DFT results

Crystal  Case  Functional  Remark  Result
β-Si3N4(0001) with surface group densities of 6.0 nm⁻² for NH2 and 6.0 nm⁻² for NH  etch step (*N)2SiF2 + HCl(g) + NH3(g) → (*N)SiClF2 + *NH + NH3(g) (HCl breaking the Si-N back bond, with NH3 as the proton's relay; once the site has reacted with 1 HF; the site also has a dative bond to *NH2), 1.50 nm² cell  RPBE//r²SCAN+rVV10  r2SCAN+rVV10 missed its lab check on barriers; a higher saddle may lie on the way; other bonds change too; the saddle covers only a later part of the step  ΔE‡ relative to the adsorbed reactants 3.43 eV; ΔE‡ measured from the separated reactants 2.70 eV
Si(100)-(2×1), with one H on each dimer atom  reaction Si-H* + Ni(acac)2 → Si-Ni(acac)* + Hacac (ligand exchange on a hydrogen-ended surface), 1.18 nm² cell  r²SCAN+rVV10  not checked against measurements; a structure isn't fully relaxed; crowded by its periodic images  forward reaction barrier from the adsorbed state 1.14 eV; apparent barrier referenced to separated reactants 0.46 eV; E_a,rev (from adsorbed products) 0.46 eV
hydroxylated α-cristobalite SiO2(101) (single silanols, 4.9 OH/nm²)  reaction O-H* + SiHMe(OEt)2 → O-SiHMe(OEt)* + EtOH (first ligand exchange), 1.63 nm² cell  HSE06-D3(BJ)//r²SCAN+rVV10 with a ωB97M-V cluster correction  r2SCAN+rVV10 missed its lab check on barriers  barrier height ΔE‡ referenced to the adsorbed reactant state 1.25 eV; E(TS) − E(separated reactants) 0.16 eV; activation barrier for the reverse reaction, starting from the adsorbed products 1.28 eV; overall energy barrier including desorption (largest rise from any state to a subsequent one) 1.25 eV
α-AlF3(01-12) at its sixfold site  ligand transfer F* + BBr3 → Br* + BFBr2, which hands Br to a top Al atom (originally bonded to 6 F), 1.92 nm² cell  ωB97M-V//r²SCAN+rVV10  r2SCAN+rVV10 missed its lab check on barriers  intrinsic barrier from the adsorbed state 0.57 eV; energy of the TS referenced to the separated reactants -0.57 eV; reverse activation barrier relative to the adsorbed products 0.86 eV
amorphous HfO2 with an unpassivated surface  etch step SOCl2(g) → Cl (on 1 Hf) + SOCl (on 1 Hf and 1 O), with the surface's O-Hf formed, and Hf-O parted (SOCl2 breaking its S-Cl bond), 1.19 nm² cell  RPBE//r²SCAN+rVV10  not checked against measurements; one patch of a glass that a learned potential made  intrinsic barrier from the adsorbed state 0.49 eV; energy of the TS referenced to the separated reactants 0.13 eV; backward reaction barrier 1.20 eV
α-MoO3 (010), clean surface  ligand transfer O* + SOF2 → O-SOF* + F*, which hands F to a top Mo atom (originally bonded to 6 O), 1.29 nm² cell  rev-vdW-DF2//r²SCAN+rVV10  not checked against measurements; the slab may be too thin  intrinsic barrier from the adsorbed state 1.49 eV; energy of the TS referenced to the separated reactants 1.33 eV; backward reaction barrier 0.87 eV; highest overall barrier between any state and a later state on the energy profile 1.49 eV
otherwise H-covered Si(110)  reaction SnCl3* + H* → SnCl2* + HCl(g) (elimination from an adsorbed fragment; the group's Cl leaves with the other site's H, and its Sn atom bonds to that site) at two bonded surface atoms (Ge-SnCl3 and Ge-H), 1.25 nm² cell  HSE06-D3(BJ)//r²SCAN+rVV10  not checked against measurements; no saddle was found  activation energy 2.12 eV; overall energy barrier including desorption (largest rise from any state to a subsequent one) 2.12 eV
clean Si(001)-2×1, strained by +1.5% in its plane  reaction P (second layer) + Si (top layer) → P (top layer) + Si (second layer) (direct exchange between the top two layers; the two bonded atoms swap places directly, with no adatom or vacancy to help), 2.44 nm² cell  HSE06-D3(BJ)//r²SCAN+rVV10  not checked against measurements; a bare dimer is flat rather than buckled in some state; a higher saddle may lie on the way; its electronic state is in doubt; on this stretched face a flat dimer may be lower  energy barrier from a local minimum to a saddle point, largest along the path 1.63 eV; reverse barrier (largest rise from a minimum to a saddle) 2.33 eV
otherwise H-covered Ge(001)-2×1  reaction I* + H* → HI(g) (recombinative desorption) at neighbouring atoms of two dimers in one row (Ge-I and Ge-H), 2.56 nm² cell  HSE06-D3(BJ)//r²SCAN+rVV10 with a ωB97M-V cluster correction  r2SCAN+rVV10 missed its lab check on barriers; no saddle was found  activation energy 2.81 eV
hydroxylated anatase TiO2(001) with 4.7 terminal OH/nm²  reaction O-Ti(OMe)3* + H2O → O-Ti(OH)(OMe)2* + MeOH (co-reactant's ligand exchange; following O-H* + Ti(OMe)4 → O-Ti(OMe)3* + MeOH; the grafted Ti is bonded to one O and one OH of the surface), 1.28 nm² cell  HSE06-D3(BJ)//r²SCAN+rVV10  r2SCAN+rVV10 missed its lab check on barriers; a higher saddle may lie on the way; the barrier may be largely the molecule's release from another site; the saddle covers only a later part of the step  forward reaction barrier from the adsorbed state 0.81 eV; apparent barrier referenced to separated reactants 0.10 eV; overall energy barrier including desorption (largest rise from any state to a later one) 1.24 eV
otherwise clean Ge0.875Sn0.125(001)-(2×1) strained to the Ge lattice constant (−1.9%)  reaction Cl* + H* → HCl(g) (recombinative desorption) at neighbouring atoms of two dimers in one row (Ge-Cl and Ge-H), 2.56 nm² cell  r²SCAN+rVV10  this method missed its lab check on barriers; a state with two lone dangling bonds may have a lower, spin-polarized form; one random arrangement of the alloy; the saddle may be that of another motion  activation energy 1.50 eV; overall energy barrier including desorption (largest rise from any state to a later one) 1.81 eV
otherwise clean GaAs(001)-β2(2×4)  reaction PH3(g) + CH3* → PH2* + CH4(g) (exchange with a surface group; the molecule's H atom bonds to the surface group's C atom, and the rest of the molecule stays on the surface) at a surface Ga atom at the trench's edge, a neighbouring As bears H, 2.55 nm² cell  RPBE//r²SCAN+rVV10  not checked against measurements  forward reaction barrier from the adsorbed state 1.34 eV; apparent barrier referenced to separated reactants 1.23 eV